Cd$_{2}$Be$_{2}$S$_{3}$Se (Pmm2) | MS2 | average electron effective mass 0.24 m₀
ScGaSnO5 (P2/m) | PBEsol | average electron effective mass 0.34 m₀
Sb$_{2}$Ti$_{2}$O$_{7}$ (Fd-3m), cell parameters taken from Sb$_{2}$Sn$_{2}$O$_{7}$ | PBEsol | average electron effective mass 0.68 m₀
Pb$_{2}$MgS$_{2}$Se (P3m1) | PBE+U | average electron effective mass 0.27 m₀
CsNbO3 (R3m) | r²SCAN | average electron effective mass 1.61 m₀
InGaS2 (P-6m2) | LDA | average electron effective mass 0.13 m₀
Ca$_{2}$TiPbO$_{6}$ (Fm-3m) | LDA | average electron effective mass 0.38 m₀
Ga$_{3}$Al$_{4}$P$_{4}$As$_{3}$ (R3m) | PBE | average electron effective mass 0.12 m₀
27R-SiC (R3m), -0.8% uniaxial strain along [11-20] | GFN1-xTB (tight binding) (remark: doubtful) | average electron effective mass 0.57 m₀ [observed: unstrained SiC (phase not stated): electron mass 0.6 m_e (mean value)]
CdS (P63mc) | PBE | average electron effective mass 0.12 m₀ [observed: CdS (wurtzite, P63mc): electron mass 0.205 m_e (single crystal, exciton magneto-absorption)]
LaBiAl2O6 (P42/mcm) | PBEsol | average electron effective mass 0.45 m₀
CdZn$_{3}$S$_{4}$ (Amm2) | PBEsol | average electron effective mass 0.15 m₀
InGa$_{3}$Se$_{4}$ (Cm), ε_[100] = +0.75%, uniaxial | PBE+D3(BJ) | average electron effective mass 0.10 m₀
Hf5S6Se4 (Cm), -3% biaxial strain in the (001) plane, other dimensions held | rev-vdW-DF2 (remark: doubtful: the gap is so narrow that the bands may be inverted) | average electron effective mass 0.38 m₀
PbHgS$_{2}$ (P-4m2) | r²SCAN | average electron effective mass 0.28 m₀
Zn$_{2}$GaAl$_{3}$O$_{8}$ (Cm), -3% (010) biaxial strain | LDA | average electron effective mass 0.33 m₀
HfZrO$_{4}$ (Pmmn), +2% (001) biaxial strain | PBEsol | average electron effective mass 0.84 m₀
Hf$_{2}$GeSiO$_{8}$ (I-4), +2.4% (110) biaxial strain | PBE | average electron effective mass 1.11 m₀
tetragonal Sr$_{2}$MgWO$_{6}$ | GLLB-SC (remark: doubtful) | average electron effective mass 1.73 m₀
Cs$_{2}$ZnS$_{2}$ (Ibam) | PBEsol | average electron effective mass 0.27 m₀
YSc$_{2}$InN$_{4}$ (I-4m2) | PBEsol | average electron effective mass 0.28 m₀
NaLiC$_{2}$ (C2) | PW91 | average electron effective mass 0.95 m₀
ScZn$_{2}$Se$_{3}$F (P-6m2) | PBEsol | average electron effective mass 0.40 m₀
wurtzite CuCl (P6$_{3}$mc) | revPBE | average electron effective mass 0.29 m₀ [observed: CuCl (γ, F-43m): electron mass 0.415 m_e]
GaAlN$_{2}$ (Pmn2$_{1}$), +1.5% (100) biaxial strain | PBEsol | average electron effective mass 0.24 m₀
SiO$_{2}$ (P6$_{3}$22) | PBE | average electron effective mass 0.56 m₀ [observed: SiO2 (amorphous): electron mass 0.5 m_e (film, tunnelling effective mass, thermally grown thin oxide, Fowler-Nordheim tunnelling)]
SnGeBi$_{4}$Se$_{8}$ (C2/m) | rev-vdW-DF2 (remark: doubtful: the gap is so narrow that the bands may be inverted) | average electron effective mass 0.13 m₀
Y$_{3}$Si$_{6}$N$_{11}$ (P4bm), +2% axial strain along [001] at fixed cross-section | mBJ | average electron effective mass 0.96 m₀
SnBr$_{2}$ (Pnma), -3.6% biaxial strain in (001), no Poisson relaxation | vdW-DF-C09 (remark: doubtful) | average electron effective mass 0.84 m₀
BaSrZr2O6 (I-42m) | PBE | average electron effective mass 0.72 m₀
Ge$_{3}$Si$_{3}$N$_{8}$ (R-3m) | PBE | average electron effective mass 0.33 m₀
HfPtS4 (P2/m), +1.5% biaxial strain in the (100) plane, other dimensions held | r2SCAN+D3(BJ) | average electron effective mass 0.45 m₀